Simulation summary

CaTc2O8 (P-3m1); vdW-DF2; mean electron mass 2.08 m_e
BiInNa₂Se₄ (P2/m, no. 10); HSE06; mean electron mass 0.19 m_e
Ag₂CaCl₆Pb (R3, no. 146); vdW-DF3-opt1; mean electron mass 1.13 m_e
In₂N₅Sc₂Y (R3m, no. 160); vdW-DF-cx; mean electron mass 0.53 m_e
BaSr3Ca2O6 (C2/m); vdW-DF-cx (remark: doubtful); mean electron mass 0.53 m_e
As₄Ga₄InP (R3m, no. 160); HSE06; mean electron mass 0.06 m_e
AuSeCl (P-1); r2SCAN+rVV10; mean electron mass 0.29 m_e
CaO₆PbW (P312, no. 149); PBEsol; mean electron mass 0.48 m_e
AlB4N5 (R3m); r2SCAN; mean electron mass 0.48 m_e
Ca₂Cl₆Sr (P6̄2m, no. 189); vdW-DF2; mean electron mass 0.70 m_e
Be₃HgS₂Se₂ (Fmm2, no. 42); r2SCAN+D3(BJ); mean electron mass 0.30 m_e
Ba₃Bi₂OSr (Immm, no. 71); r2SCAN; mean electron mass 0.20 m_e